At the r²SCAN on r²SCAN+rVV10 geometries level, a free-standing (101) film of 8 cation layers cut from polar orthorhombic (Pca21) ZrO2 (polar axis c, with 3 H2O taken up on each face and 1 × (H⁺ taken off on the positive face and H⁺ added on the negative face) per 37 Å² cell) (remark: not checked against measurements; the bare film is only metastable) shows an energy change per cell on H$_2$O uptake, relative to the bare film (negative if favourable) of -9.502 eV.
According to HSE06 on r²SCAN+rVV10 geometries, a substrate-free Hf$_{0.5}$Zr$_{0.5}$O$_2$ film 6 cation layers thick, cut parallel to the (110) plane of the tetragonal P42/nmc crystal (indices based on a 3.6 × 3.6 × 5.2 Å unit cell, alternating Hf/Zr layers, 2 extra O (peroxo) per 26 Å² on each side) (remark: not checked against measurements; the bare film is only metastable; it may have no barrier to the lower form; only metastable) has a surface peroxide formation energy E$_f$ per extra O atom (bare slab reference, O$_2$ reservoir, negative if favorable) of 0.153 eV and an IP − IP_bare (each from the bulk valence band edge and averaged over both faces) of 0.32 eV.